Within TM, ZnCN2 (space group R-3m, No. 166) (remark: doubtful) is found to have a directionally averaged hole effective mass (harmonic mean) of 0.889 m₀.
Within r²SCAN+D4, alpha-CF4 (at 1 GPa) (remark: doubtful) is found to have a directionally averaged hole effective mass (harmonic mean) of 6.956 m₀.
Within r2SCAN, B2CS (space group I-42d, No. 122) is found to have a directionally averaged hole effective mass (harmonic mean) of 0.326 m₀.
KBaHgSb (space group P-43m, No. 215) was studied in r2SCAN, where its directionally averaged hole effective mass (harmonic mean) equals 0.286 m₀, its Hill-averaged shear modulus GH equals 14.57 GPa, its VRH Young's modulus equals 35.51 GPa, its C11 equals 38.27 GPa and its C12 equals 12.43 GPa.
Within SCAN, TlTaF8 (space group Amm2, No. 38) (remark: doubtful) is found to have a directionally averaged hole effective mass (harmonic mean) of 0.896 m₀.
C10H8N2 (space group P21/c, No. 14) (at 3 GPa) was studied in BEEF-vdW (remark: doubtful), where its directionally averaged hole effective mass (harmonic mean) equals 3.473 m₀.
RbLi2BrCl2 (space group Immm, No. 71) was studied in LDA (remark: doubtful), where its directionally averaged hole effective mass (harmonic mean) equals 1.004 m₀.
Within r²SCAN+rVV10, BaTiAs2O8 (space group P-3, No. 147) (remark: doubtful) is found to have a directionally averaged hole effective mass (harmonic mean) of 1.877 m₀.